Calculated properties

| Crystal | Space group | Case | Functional | Remark | Result |
|---|---|---|---|---|---|
| RuTaWV | F-43m, No. 216 | - | PBEsol+DMFT | - | largest lasting moment of a d shell in the paramagnet 0.194 μB; largest instantaneous moment of a d shell 1.856 μB; mass enhancement of the quasiparticles 1.147 |
| Ti2BaAs2O | P4/mmm, No. 123 | - | PBEsol+DMFT | - | largest lasting moment of a d shell in the paramagnet 0.252 μB; largest instantaneous moment of a d shell 1.512 μB; mass enhancement of the quasiparticles 1.318 |
| Mo6Ge2P | P-62m, No. 189 | - | PBEsol+DMFT | - | largest lasting moment of a d shell in the paramagnet 0.177 μB; largest instantaneous moment of a d shell 1.782 μB; mass enhancement of the quasiparticles 1.137 |
| inverse Heusler Fe2CoSi | F-43m | +0.75% biaxial strain in the (001) plane | PBEsol+DMFT | - | largest lasting moment of a d shell in the paramagnet 2.423 μB; largest instantaneous moment of a d shell 2.663 μB |
| IrNi4Zn5 | P4/mmm | - | PBEsol+DMFT | - | largest lasting moment of a d shell in the paramagnet 0.056 μB; largest instantaneous moment of a d shell 0.905 μB; mass enhancement of the quasiparticles 1.208 |
| FeCu | Cmmm, No. 65 | - | PBEsol+DMFT | - | largest lasting moment of a d shell in the paramagnet 2.029 μB; largest instantaneous moment of a d shell 2.457 μB |
| PdCu2Ti | P4/mmm, No. 123 | - | PBEsol+DMFT | - | largest lasting moment of a d shell in the paramagnet 0.791 μB; largest instantaneous moment of a d shell 1.756 μB; mass enhancement of the quasiparticles 1.494 |
| TiHf3Se5Te3 | P3m1, No. 156 | external pressure of 8 GPa | PBEsol+DMFT | - | largest lasting moment of a d shell in the paramagnet 0.073 μB; largest instantaneous moment of a d shell 1.525 μB; mass enhancement of the quasiparticles 1.053 |
| NbTiGe2Si2 | F222, No. 22 | - | PBEsol+DMFT | - | largest lasting moment of a d shell in the paramagnet 0.083 μB; largest instantaneous moment of a d shell 1.717 μB; mass enhancement of the quasiparticles 1.083 |
| AgCuAsO4 | I-4 | - | PBEsol+DMFT | - | largest lasting moment of a d shell in the paramagnet 0.888 μB; largest instantaneous moment of a d shell 0.961 μB |
| AlInTiHf | P4mm, No. 99 | - | PBEsol+DMFT | - | largest lasting moment of a d shell in the paramagnet 0.366 μB; largest instantaneous moment of a d shell 1.673 μB; mass enhancement of the quasiparticles 1.230 |
| Ni4PtMn | Cmmm, No. 65 | +1.5% [100] uniaxial strain, lateral dimensions fixed | PBEsol+DMFT | - | largest lasting moment of a d shell in the paramagnet 3.730 μB; largest instantaneous moment of a d shell 3.863 μB |
| Nb2TaN3 | P31m, No. 157 | - | PBEsol+DMFT | - | largest lasting moment of a d shell in the paramagnet 0.070 μB; largest instantaneous moment of a d shell 1.636 μB; mass enhancement of the quasiparticles 1.066 |
| GaNi2Ta | P4/mmm, No. 123 | - | PBEsol+DMFT | - | largest lasting moment of a d shell in the paramagnet 0.076 μB; largest instantaneous moment of a d shell 1.017 μB; mass enhancement of the quasiparticles 1.192 |
| AlCo2Si | Fm-3m, No. 225 | (110) in-plane biaxial strain of -0.8% | PBEsol+DMFT | - | largest lasting moment of a d shell in the paramagnet 0.288 μB; largest instantaneous moment of a d shell 1.317 μB; mass enhancement of the quasiparticles 1.588 |
| SnNi2O4 | Fd-3m, No. 227 | - | PBEsol+DMFT | not the ground state | largest lasting moment of a d shell in the paramagnet 1.873 μB; largest instantaneous moment of a d shell 1.907 μB |